## LaScCu10 (Pmmm)
r2SCAN meta-GGA results
DOS at EF: 0.54 per eV per atom